Computed values

Within DFT-LDA, wurtzite ZnS with Ca on 25% of the cation sites (stress-free, one quasi-random Zn36Ca12S48 cell, single domain) (remark: not checked against measurements; uncertain, as one strain is very soft) is found to have a piezoelectric strain constant d33 of 14.4 pm/V, a piezoelectric strain constant d31 of -7.4 pm/V and a piezoelectric strain constant d15 of -11.6 pm/V.

The band of the bend of OH bonded to Ga (the lower in wavenumber of 2 such; one mode per cell) at the reacting site before the step O-H* + SiMe3(NMe2) → O-SiMe3* + HNMe2 on amorphous InGaZnO4 with 6.9 OH per nm² (1.2 nm² cell) was studied in rev-vdW-DF2 (remark: not checked against measurements; one small patch, and a learned potential made the glass), where its per-cell infrared absorption intensity for light polarized normal to the surface equals 11 km/mol.

Within DFT (r2SCAN), an O atom (bonded to 3 Ga and 1 Zn at 1.84 to 2.14 Å) in amorphous Ga-Zn oxide (Ga:Zn = 5:1) (defect-free, quenched sample 7) (remark: such values missed their lab check; a learned potential made the glass) is found to have a ¹⁷O quadrupolar coupling constant C_Q of 3.00 MHz and an asymmetry η_Q of the quadrupole coupling tensor of 0.73.

Within DFT (r2SCAN), the tetragonal (P42/nmc) phase of Hf0.75Zr0.25O2 doped with Mg on 6.25% of cation sites, with 3.12% of the O sites vacant for charge compensation (unstressed, disorder represented by a single Hf23Zr7Mg2O62 quasirandom cell) (remark: the same calculation in r2SCAN+rVV10 missed its lab check; the tetragonal cell is distorted, and is tetragonal only on average) is found to have a ΔE relative to the polar Pca2_1 phase of 8.5 meV per formula unit.